Ru(10-11) slab with adsorbed atomic H was studied in rev-vdW-DF2, where its d(H_ads–Ru_surf), shortest equals 1.86 Å.